Formula; Symmetry; System; Theory; Remark; Result
carbon-doped GaAs (F-43m) with a dopant concentration of 8.1×10²⁰ atoms/cm³ (3.7% of the arsenic replaced); -; periodic array of neutral dopants, at the undoped r2SCAN lattice, no spin-orbit coupling; HSE06 on r²SCAN geometries; this method missed its lab check; "Moss–Burstein shift from rigid-band doping of the pure host to the same hole concentration 0.480 eV; plasma effective mass of holes (undoped host, rigid bands, same carrier density) 0.408 m_e; unscreened free-carrier plasma energy from rigid emptying of the undoped host's valence bands to the same hole concentration 1.66 eV"
the gas-phase dissociation TaCl2(OEt)⁻ → TaCl(OEt) + Cl⁻; -; -; ωB97M-V//ωB97X-D3(BJ); "not checked against measurements; a ground state's spin is unsure; spin-contaminated"; fragmentation energy at 0 K 1.85 eV
α-cristobalite SiO2(101) with 4.9 single silanols per nm²; -; gain peak (mostly the symmetric C-H stretch of CH3 bonded to N) in the infrared difference spectrum (after less before, reacting groups only, field normal to the surface, 20 cm-1 line width) of the step O-H* + Mo(NtBu)2(NMe2)2 → O-Mo(NtBu)2(NMe2)* + HNMe2, 1.6 nm² cell; r²SCAN+rVV10; "not checked against measurements; the product may have lower forms"; IR intensity gain per cell, expressed as a single line of equal peak height 31 km/mol
As DB (AsGaIn back-bonded) near Al2O3/In0.5Ga0.5As(001) with As termination; -; 1.4 Å into the In0.5Ga0.5As from interface 2, the lower As-terminated (001) face of In0.5Ga0.5As against Al2O3, total charge 0, reaction: among the atoms of As• + HF, a step that breaks As-H and forms As-H; r²SCAN+rVV10; "one path at one site in one model; not checked against measurements"; "energy of the reaction-path starting point relative to the neutral dangling bond and HF at infinite separation -1.63 eV; asymptotic reaction energy (separated reactants to separated products) 1.81 eV"
rutile TiO2 with 2 Gd for Ti and 1 O vacancy in 12 formula units; -; lowest arrangement found, stress-free, space group P1; r²SCAN+rVV10; "not checked against measurements; the rutile cell is partly reconstructed; the rutile cell can't hold a distortion that may lower it; 4f levels left out"; "fractional contribution of oxygen to the valence band edge 0.98; fractional contribution of titanium to the conduction band edge 0.89; fractional contribution of oxygen to the conduction band edge 0.09"
amorphous Si3N4 with 4.3 NH2 and 4.3 NH per nm²; -; reaction N-H* + Si3H8 → N-SiH2(SiH3)* + SiH4, 1.16 nm² cell; r²SCAN+rVV10; "not checked against measurements; its edge-sharing tetrahedra may be unusually reactive; one patch of a glass that a learned potential made; other bonds change too; the slab has a lower form"; "adsorbed-product state energy with respect to the isolated reactants -1.04 eV; ΔE_r for non-interacting reactants going to non-interacting products -0.73 eV; E_des of the gaseous product 0.31 eV"
Mo; Im-3m; free-standing 0.62 nm diameter [100] nanowire, 6 atoms per repeat; PBEsol on rescaled r²SCAN geometries; not checked against measurements; "energy per atom relative to the bulk crystal at 0 K 2.035 eV/atom; excess energy per unit nominal surface area at 0 K 3.25 J/m²"
amorphous In-Ga-Zn oxide (In:Ga:Zn = 1:2:1); -; "O atom (bonded to 1 In, 1 Ga and 1 Zn; 3.09 Å from the defect) at an O vacancy (charge 0; the missing O was bonded to 1 In, 2 Ga and 1 Zn; nearest metals Ga at 1.6 Å, In at 1.7 Å, Ga at 2.1 Å, Zn at 2.5 Å and Zn at 3.6 Å)"; DFT-r2SCAN; "not checked against measurements; a learned potential made the glass; with the core hole its sign may differ"; "initial-state O 1s binding energy relative to the average for oxygen in the defect-free film -0.38 eV; O 1s binding energy shift without final-state effects, relative to the same atom in the absence of the defect 0.10 eV"
gas-phase dissociative ionization e⁻ + Ru(MeCp)(NH2) → Ru(NH2) + MeCp⁺ + 2 e⁻; -; -; B2GP-PLYP-D3(BJ)//ωB97X-D3(BJ); "not checked against measurements; a ground state's spin is unsure"; thermochemical threshold at 0 K 12.72 eV
threefold-coordinated Ga atom with one dangling bond and three N neighbours, near the interface between SiO2 and GaN(1-100); -; 0.7 Å into the GaN from interface 2; DFT-HSE06; one site in one model; "total spin magnetic moment (q = -1) 0.00 Bohr magnetons; length of the shortest bond formed by the Ga atom, with N, charge state -1 2.194 angstrom; Q(Ga) from IAO analysis, charge state -1 0.27 e"
reaction SiN(C(CH3)(NCH(CH3)2))(CH(CH3)2)* → iPr-amd* + Si* on Ni/Si-terminated NiSi(111); -; iPr-amd: N,N'-diisopropylacetamidinate; optB88-vdW//rev-vdW-DF2; not checked against measurements; reaction energy for separately adsorbed reactants and products -0.29 eV
CHNH* → CNH* + H* on the Mo/N-terminated β-Mo2N(001) surface; -; -; harmonic transition-state theory on rev-vdW-DF2; "this method missed its lab check on barriers; the program warned about an electronic state"; log₁₀(k_−1/s⁻¹), reverse step, per site with θ = 1 for each reacting adsorbate, T = 300 °C 7.9
AlHMe2 adsorbed on bare TiN(100); -; coverage 0.86 per nm², intact; rev-vdW-DF2; "the same calculation in r2SCAN+rVV10 missed its lab check; counts from the monomer, though the vapour can be largely dimers"; E_ads (negative for stable adsorption) -2.23 eV
aqueous cleavage of the Ge-F bond of [GeF5-F]²⁻ by water; -; 3 further explicit waters, in pure water, dissociative path; ωB97M-V/SMD//B3LYP-D4; "this method missed its lab check; continuum solvation is poor at so high a charge"; "reactant-complex free energy at 25 °C, referenced to the free reactants 7.0 kJ mol⁻¹; Gibbs energy of the first transition state relative to the separated reactants (Ge-F breaks, 25 °C) 93.8 kJ/mol; Gibbs free energy of the intermediate (bond cleaved, nothing in its place) relative to the separated reactants at 25 °C 90.4 kJ mol⁻¹; product-complex free energy at 25 °C, referenced to the free reactants 33.1 kJ mol⁻¹"
gaseous Ir(HCOO)(CO)2; -; -; ωB97X-D3(BJ); -; net dipole moment 1.14 D
gaseous MoH2Cl2; -; name: dichlorodihydridomolybdenum; B2GP-PLYP-D3(BJ)//ωB97X-D3(BJ); the singlet is spin-contaminated, so the true gap is probably about twice this; S–T gap E_singlet − E_triplet (without ZPVE) 0.34 eV
reactant complex of the gas-phase abstraction Ru(CH2CHCHCH2)(PhEt) + H → Ru(cyclo[C(CHCH3)CHCHCHCHCH])(CH2CHCHCH2) + H2; -; "doublet; PhEt: ethylbenzene"; ωB97M-V//ωB97X-D3(BJ); not checked against measurements; enthalpy relative to the separated reactants at 298 K -81.9 kJ mol⁻¹
vapor-phase elimination of atomic H from CoHF to give CoF; -; -; CCSD(T)//ωB97X-D3(BJ); "not checked against measurements; a ground state's spin is unsure"; BDE at 0 K 3.06 eV
amorphous phase of In-Ga-Zn-O with 3:1:1 cation stoichiometry; -; In atom (bonded to 5 O at 2.12 to 2.17 Å), defect-free, quenched sample 1; r²SCAN with semicore states; "such values missed their lab check, which had only other elements; a learned potential made the glass; the sign means little, as η is near 1"; nuclear quadrupole interaction constant C_Q(¹¹⁵In) -171 MHz
the gas-phase ion-pair formation e⁻ + HfEtCl2 → HfCl2⁻ + C2H5⁺ + e⁻; -; -; r²SCAN-D4//ωB97X-D3(BJ); not checked against measurements; thermochemical threshold at 0 K 9.99 eV
vacant O site in amorphous In–Ga–Zn oxide (In:Ga:Zn = 1:3:2); -; 168-atom sample no. 4; DFT-HSE06; "a learned potential made the glass; not checked against measurements; corrected for the glass's own relaxation"; percolation barrier for migration, referenced to the deepest site, charge +2 1.56 eV
a-InGaZnO4 at a low density of 5.53 g/cm³; -; "O atom (bonded to 1 In, 1 Ga and 1 Zn; 2.95 Å from the defect) at interstitial H (charge -1; as H on metal; nearest metals Ga at 1.6 Å, In at 2.5 Å, In at 2.5 Å, Zn at 2.6 Å and Ga at 2.6 Å)"; LAK on r²SCAN geometries; "such values missed their lab check; a learned potential made the glass; usually not the lowest form at this charge"; ¹⁷O QCC (C_Q) 5.55 MHz
dissociative attachment process e + SiI4 → I⁻ + SiI3 in the gas phase; -; -; ωB97M-V//ωB97X-D3(BJ); not checked against measurements; thermochemical threshold at 0 K -0.15 eV
(-111) facet of monoclinic ZrO2 hydroxylated to 4.5 bridging OH sites per nm²; -; "band of the bend of OH bonded to two Zr (the 4th highest in wavenumber of 4 such; one mode per cell) at the reacting site after the step O-H* + MoO2Cl2 → O-MoO2Cl* + HCl, 1.3 nm² cell"; r²SCAN+rVV10; "not checked against measurements; the product may have lower forms"; IR band intensity per simulation cell (electric field along the surface normal) 18 km/mol